compound; case; theory; remark; result
a free-standing (112) film of 8 cation layers cut from tetragonal (P42/nmc) HfO2; indexed on a 3.6 × 3.6 × 5.2 Å cell, with 1 × (3 O replaced by 2 N) on each face per 36 Å² cell; r²SCAN+rVV10; "not checked against measurements; the film left that phase as it relaxed, and what it became depends on the search"; "excess energy normalised to surface area, averaged over both sides, taking the crystal and free NH3 and H2O at 0 K as zero 3.804 J/m2; E_form referenced to monoclinic P21/c bulk and free molecular NH3 and H2O at 0 K 1207.0 meV per cation; reaction energy per 3 O replaced by 2 N in the bare film, consuming NH3 and releasing H2O (negative if favorable) 3.896 eV; vacuum-level difference ΔE_vac between the two sides (absolute value) 0.03 eV"
isolated slab with 8 metal-atom layers built from bulk ferroelectric Pca21 ZrO2 in the (101) orientation; polar c axis, coverage of 3 HF per 37 Å² on each face; LDA on r²SCAN+rVV10 geometries; "not checked against measurements; includes the effect of the field from its faces' net charge; it may have no barrier to the lower form; only metastable"; "surface excess energy per unit area relative to the parent crystal and gaseous HF at 0 K, averaged over both sides -0.822 J/m2; relative energy (references: bulk monoclinic P21/c and free HF, 0 K) -197.6 meV per cation; adsorption energy per HF relative to the bare film (negative if favorable) -2.194 eV"
slab model of the tetragonal Hf0.5Zr0.5O2 (001) surface (P42/nmc, free-standing, 2 cation layers); indices based on a 3.6 × 3.6 × 5.2 Å unit cell, alternating Hf/Zr layers, 2 substitution(s) of 2 F for one O per 26 Å² on each side; PBEsol on r²SCAN+rVV10 geometries; "not checked against measurements; the film left that phase as it relaxed, and what it became depends on the search"; "excess energy normalised to surface area, averaged over both sides, taking the crystal and free HF and H2O at 0 K as zero -1.265 J/m2; E_form referenced to monoclinic P21/c bulk and free molecular HF and H2O at 0 K -905.0 meV per cation; vacuum-level difference ΔE_vac between the two sides (absolute value) 0.00 eV"